DFT results

Task: estimate the ωB97X-D3(BJ) result for the gas-phase oxidative addition NbCp(CO)3 + SiH4 → NbH(SiH3)Cp(CO)3.
Answer: transition-state entropy at 298 K and 1 bar (relative to the separated reactants, singlet path, step 2 of 2) -150.8 J/(mol K) and zero-point contribution to the transition-state enthalpy (relative to the separated reactants, singlet path, step 2 of 2) 3.7 kJ/mol

Task: estimate the ωB97X-D3(BJ) result for the protonolysis reaction NbCl5(g) + N2H4(g) → Nb(NH2NH)Cl4(g) + HCl(g).
Answer: transition-state entropy at 298 K and 1 bar (relative to the separated reactants, singlet path, step 1 of 2) -187.3 J/(mol K) and zero-point contribution to the transition-state enthalpy (relative to the separated reactants, singlet path, step 1 of 2) 6.0 kJ/mol

Task: estimate the ωB97X-D3(BJ) result for the gas-phase protolysis Ru(EtCp)(dmpd) + HI → Ru(EtCp)I + Hdmpd (Hdmpd: 2,4-dimethyl-1,3-pentadiene, dmpd: 2,4-dimethylpentadienyl).
Answer: transition-state entropy at 298 K and 1 bar (relative to the separated reactants, singlet path, step 1 of 2) -157.3 J/(mol K) and zero-point contribution to the transition-state enthalpy (relative to the separated reactants, singlet path, step 1 of 2) 2.5 kJ/mol

Q: What does ωB97X-D3(BJ) give for the gas-phase protolysis Mo(CH2CHCH2)Cp(CO)2 + HCl → MoCpCl(CO)2 + CH3CHCH2?
A: The transition-state entropy at 298 K and 1 bar (relative to the separated reactants, singlet path, step 2 of 2) is -142.7 J/(mol K) and the zero-point contribution to the transition-state enthalpy (relative to the separated reactants, singlet path, step 2 of 2) is 10.2 kJ/mol.